Simulation summary

rev-vdW-DF2 gives ordered Ge0.5Sn0.5O2 [P2_1/c] a theoretical smallest direct gap of 1.226 eV.

PBEsol+SOC gives ordered WSe1.5Te0.5 [P-6m2] a theoretical smallest direct gap of 0.520 eV.

hybrid DFT (HSE06) gives CuAlSTe [Cc] (+1% biaxial strain in the (001) plane) a theoretical smallest direct gap of 2.446 eV.

WC gives NaBiHf2O6 [R3] a theoretical smallest direct gap of 3.387 eV.